Calculated properties

[PBEsol on HSE06 geometries] GaN, Ca_{Ga}-Fe_{Ga} pair, q = +1, S = 5/2, approximate Cs symmetry (remark: the ground state is unsure; not a gapped ground state in this method): sum of Ca atomic spin populations = 0.04 electrons, sum of Fe atomic spin populations = 3.12 electrons, sum of Ga atomic spin populations = 0.17 electrons, sum of N atomic spin populations = 1.68 electrons
[rev-vdW-DF2] surface reaction HCOOH(ads) → COOH(ads) + H(ads) on Cp-covered Mo(110) (2.3 Cp nm⁻²), supercell area of 1.75 nm² (remark: this method missed its lab check on clean surfaces' barriers; the barrier may be too high, as the path starts above the reactants' lowest state): forward activation barrier from the adsorbed reactant = 0.35 eV
[LAK on r2SCAN geometries] amorphous In-Ga oxide (In:Ga = 1:2), O atom (bonded to 3 Ga; 2.88 Å from the defect) at interstitial H (charge -1; as a hydroxyl; nearest metals Ga at 2.3 Å, Ga at 2.4 Å, Ga at 2.6 Å, Ga at 3.0 Å and In at 3.3 Å) (remark: such values missed their lab check; a learned potential made the glass; metals trap two of the electrons, and in HSE06 such forms are almost never as stable as charge +1): nuclear quadrupole coupling constant C_Q of ¹⁷O = 4.94 MHz
[harmonic transition-state theory on optB88-vdW//rev-vdW-DF2] decomposition of surface-bound CH3CH(CH3)OH to surface-bound CH3CH(CH3)O and H on Ru(0001) with 2.0 coadsorbed CH2CHCHCH2 per nm², supercell area of 1.02 nm² (remark: the same calculation in rev-vdW-DF2 missed its lab check on clean surfaces' barriers; any barrier to entering the layer is left out; may be too fast, as any rise to the separated fragments isn't counted): log10 of the probability of reaction per impinging gas molecule at 300 °C, provided the layer does not block it = -0.4
[G0W0@ωB97X-D3(BJ)//ωB97X-D3(BJ)] gaseous Mg(NMe2)2, name: bis(dimethylamido)magnesium (remark: not checked against measurements): binding energy of the occupied level numbered 8 from the HOMO, degenerate sets counted once = 15.4 eV, binding energy of the occupied level numbered 9 from the HOMO, degenerate sets counted once = 19.5 eV, binding energy of the occupied level numbered 10 from the HOMO, degenerate sets counted once = 22.4 eV, binding energy of the occupied level numbered 11 from the HOMO, degenerate sets counted once = 26.6 eV
[DD-PBE0 on HSE06 geometries] α-Al2O3 (space group No. 167), W_{i}, charge state +2, total spin 1, approximate point group S6: sum of Al atomic spin populations = 0.05 electrons, sum of O atomic spin populations = 0.49 electrons, sum of W atomic spin populations = 1.46 electrons
[RPBE//rev-vdW-DF2] dissociation of SiH3CH3* into SiH2CH3* and H* on the Si-terminated TaSi2(10-12) surface precovered with 11.8 Si atoms/nm², supercell area of 1.53 nm² (remark: it binds differently on the clean surface): transition-state energy relative to that on the clean surface, both referenced to the gas phase = 0.76 eV
[r2SCAN + harmonic transition-state theory] Ta2N (space group P-31m), He migration by the interstitial mechanism, in the fastest direction, within the (001) plane, under 1 bar of He, as if the solution stayed dilute and no compound formed (remark: not checked against measurements; reaching this path from the most stable site may cost more): log10 permeability in atoms/(m·s) at 100 °C = -52.5, log10 permeability in atoms/(m·s) at 400 °C = -21.9, log10 permeability in atoms/(m·s) at 800 °C = -7.8
[a mean-field microkinetic model on r2SCAN+rVV10//rev-vdW-DF2 (worse than guessing on published processes)] thermal atomic layer deposition of HfSi on the silicon-terminated HfSi(210) surface (lattice parameters b < c < a) using HfI4 followed by SiH3Cl, doses: 10 Pa for 2 s then 100 Pa for 10 s, with 5 s purges (remark: this model missed its lab check; some by-products' volatility is assumed; no growth of HfSi; that may be false, as this functional puts deposition too far uphill): net areal density of Hf atoms added per cycle at 100 °C = 0.00 atoms/nm², net areal density of Si atoms added per cycle at 100 °C = 0.00 atoms/nm², net areal density of Hf atoms added per cycle at 200 °C = 0.00 atoms/nm², net areal density of Si atoms added per cycle at 200 °C = 0.00 atoms/nm², net areal density of Hf atoms added per cycle at 300 °C = 0.00 atoms/nm², net areal density of Si atoms added per cycle at 300 °C = 0.00 atoms/nm²
[ωB97M-V//ωB97X-D3(BJ) (ωB97X-V for some structures)] exchange reaction WH2(O)F2(g) + SiH4(g) → WH3(O)F(g) + SiH3F(g) (remark: not checked against measurements): ΔH‡(298 K) relative to separated reactants on the singlet surface = 38.8 kJ/mol
[B3LYP-D4/C-PCM] third transition state in the aqueous cleavage of the Ta-O bond of TaO(OH)2-OTaO(OH)2 (a cluster model of Ta2O5) by HO2⁻ (keeping its O-O bond), 3 further explicit waters, etchant at 1 mol/L, a path on which the metal first binds the new group; at this point: H transfer: Ta–O_LG distance (LG: leaving group) = 2.020 Å, modulus of the imaginary frequency ωi = 555 cm-1
[r2SCAN+rVV10] one Cd atom on free-standing monolayer GaS with one S vacancy in the upper face, where it lands from above: atoms-in-molecules (AIM) charge on Cd = 0.04 e, Hirshfeld spin population of Cd, N↑ − N↓ = 0.00 μB, total magnetisation = 0.0 μB, minimum Cd–Ga distance = 3.81 Å